Simulation summary

Calculations on CuV3O8 [P-1] with r²SCAN yield a largest atomic moment of 0.69 μB, a magnetisation of 0.00 T and a lead of parallel spins over the best other order of -34 meV per magnetic atom.
With r2SCAN+U+rVV10, under hydrostatic pressure, we obtain for Co2B6O9F3(NO3) [R3] a bulk modulus under hydrostatic pressure of 40 GPa.
Calculations on Tl2Te3O7 [P-1] with r2SCAN+rVV10 yield a volume of 17.6 Å³ per atom.
With r2SCAN+U, we obtain for Li2FeF4 [P42/mnm] a net magnetic moment of 0.00 μB per atom.
Calculations on RuV2O5 [R-3m] with r2SCAN+U yield a density of 5.06 g/cm³, an energy above competing phases of 256 meV/atom and a states at Fermi level of 0.16 per eV per atom.
Calculations on MgW2MoN6 [R3m] with GGA-PBEsol yield a density of 10.04 g/cm³ and an energy above competing phases of 2 meV/atom.
Calculations on CuMn2O4 [P21/c] (transition: Néel) with HSE06 fit to orders, Monte Carlo yield a Néel temperature by the fit to orders in HSE06 of 93 K.
With r2SCAN+rVV10, we obtain for Cu2AsF [Cmcm] a net magnetic moment of 0.00 μB per atom.
With r2SCAN+U, we obtain for Mn2MoO6 [C2/m] a calculated band gap of 1.26 eV.
Calculations on a (111)-oriented RbF surface [Cmcm] with r²SCAN (remark: perhaps lowered by a distortion) yield a surface energy of 0.26 J/m².
With r²SCAN, we obtain for MnIrB [Amm2] a calculated band gap of 0.00 eV.
Calculations on the (111) surface of Nb12Mn3Sn [Fm-3] with r²SCAN yield a surface energy of 2.25 J/m².